Computed values

r2SCAN+rVV10 gives H substituting for O in rutile GeO2 (P42/mnm) (1 in 16) a substitution energy E_sub of 5.70 eV. DFT-r2SCAN gives Ti₅NiSb₃ (#193) a near-Fermi-level density of states (DOS, window half-width ≈ 0.4 eV) of 0.718 states/eV per atom. DFT (LDA) predicts that InGa₃PAs₃(010) (#1) (slab thickness = 8.1 Å) has a computed lowest direct bandgap of 1.169 eV. HISS+SOC gives Sr₂Ca₂SbBiO(100) (#107) (slab thickness = 4.8 Å) a computed band gap of 0.77 eV. DFT-HSE06 predicts that Ag₂SiTe₃(010) (#36) (slab thickness = 7.6 Å) has an electron affinity χ of 3.82 eV. rVV10 predicts that Te substituting for At (site 1 of 2) in LaFAt2 (R3m) (1 in 14) has a substitution energy E_sub of 1.83 eV. PET-OMat-S (machine-learned potential) predicts that Y₄Au₃Zn (#123) has an incompressibility of 74 GPa. DFT (LDA) gives O substituting for F (site 1 of 3) in CuZnF5 (C2/c) (1 in 20) (remark: not the ground state; doubtful) a total spin magnetic moment of the cell of 0.000 μ_B and a largest atomic spin magnetic moment of 0.000 μ_B. PET-OMat-S (machine-learned potential) predicts that In₃Te₂S₂ (#2) has a V/N of 27.6 A^3/atom. r2SCAN+D3(BJ) gives neutral antisite Zn on the Ge sublattice (Zn_Ge) in Rb₂ZnGe (#63) (relative to the pure elements, supercell of 32 atoms) a defect formation enthalpy ΔHf of 1.79 eV. HSE12s gives Au₃AgSn₂(010) (#63) (slab thickness = 7.6 Å) a near-Fermi-level density of states (DOS, window half-width ≈ 0.2 eV) of 0.337 states/eV per atom. DFT-PBEsol predicts that AgCuIn₂Se₄(100) (#121) (slab thickness = 5.9 Å) has a surface energy of 0.77 J/m².